rev-vdW-DF2 run on HI* → H* + I* on mixed Al/Ir-terminated IrAl(110), I-precovered at 4.9 per nm², 1.02 nm² surface supercell finished: TS I···H distance (bond cleavage) = 1.75 Å, magnitude of the imaginary frequency at the transition state in the rigid-slab approximation = 444 cm-1, Bader charge on the adsorbate in the transition state (net) = 0.08 e, zero-point energy contribution to the forward activation barrier = -0.04 eV